Computed values

[r2SCAN] Na2HfSe2S [C2/m]: main component V_zz of the EFG tensor at Hf = 2.05 ×10²¹ V/m², asymmetry parameter of the electric field gradient at Hf = 0.62, magnitude of C_Q(Hf) = 167 MHz, highest nuclear quadrupole resonance frequency of hafnium = 34.3 MHz, main component V_zz of the EFG tensor at Se = -4.50 ×10²¹ V/m², asymmetry parameter of the electric field gradient at Se = 0.28
[r²SCAN+U+rVV10] TiH2Cl3 [P6_3/mmc, hexagonal]: main component V_zz of the EFG tensor at Ti = -9.81 ×10²¹ V/m², asymmetry parameter of the electric field gradient at Ti = 0.00, magnitude of C_Q(Ti) = 58.6 MHz, highest nuclear quadrupole resonance frequency of titanium = 12.6 MHz, main component V_zz of the EFG tensor at H = 3.25 ×10²¹ V/m², asymmetry parameter of the electric field gradient at H = 0.00
[r2SCAN] Sr2Pd4CuGe3 [P-4m2, tetragonal]: main component V_zz of the EFG tensor at Sr = -0.73 ×10²¹ V/m², asymmetry parameter of the electric field gradient at Sr = 0.10, magnitude of C_Q(Sr) = 5.35 MHz, highest nuclear quadrupole resonance frequency of strontium = 0.891 MHz, main component V_zz of the EFG tensor at Cu = 2.00 ×10²¹ V/m², asymmetry parameter of the electric field gradient at Cu = 0.00
[r²SCAN+rVV10] Rb2AgTaSe4 [Fddd, orthorhombic]: main component V_zz of the EFG tensor at Ta = -4.34 ×10²¹ V/m², asymmetry parameter of the electric field gradient at Ta = 0.19, magnitude of C_Q(Ta) = 333 MHz, highest nuclear quadrupole resonance frequency of tantalum = 71.0 MHz, main component V_zz of the EFG tensor at Se = 10.4 ×10²¹ V/m², asymmetry parameter of the electric field gradient at Se = 0.37
[r²SCAN+rVV10] NaLaP2Se6 [P-1, triclinic]: main component V_zz of the EFG tensor at Na = 0.75 ×10²¹ V/m², asymmetry parameter of the electric field gradient at Na = 0.73, magnitude of C_Q(Na) = 1.88 MHz, highest nuclear quadrupole resonance frequency of sodium = 1.02 MHz, main component V_zz of the EFG tensor at La = 3.10 ×10²¹ V/m², asymmetry parameter of the electric field gradient at La = 0.86
[r2SCAN] Ca5V3O12F [P63/m]: main component V_zz of the EFG tensor at V = -2.27 ×10²¹ V/m², asymmetry parameter of the electric field gradient at V = 0.90, magnitude of C_Q(V) = 2.85 MHz, highest nuclear quadrupole resonance frequency of vanadium = 0.558 MHz, main component V_zz of the EFG tensor at F = -2.34 ×10²¹ V/m², asymmetry parameter of the electric field gradient at F = 0.00
[r2SCAN] Ag2ZnGeS4 [Pmn2_1, orthorhombic]: main component V_zz of the EFG tensor at Ag = 5.21 ×10²¹ V/m², asymmetry parameter of the electric field gradient at Ag = 0.81, main component V_zz of the EFG tensor at Zn = 1.50 ×10²¹ V/m², asymmetry parameter of the electric field gradient at Zn = 0.61, magnitude of C_Q(Zn) = 4.41 MHz, highest nuclear quadrupole resonance frequency of zinc = 1.25 MHz
[r2SCAN] Ca2Rh4ZnGe3 [P-4m2]: main component V_zz of the EFG tensor at Ca = 0.58 ×10²¹ V/m², asymmetry parameter of the electric field gradient at Ca = 0.19, magnitude of C_Q(Ca) = 0.570 MHz, highest nuclear quadrupole resonance frequency of calcium = 0.122 MHz, main component V_zz of the EFG tensor at Zn = 1.03 ×10²¹ V/m², asymmetry parameter of the electric field gradient at Zn = 0.00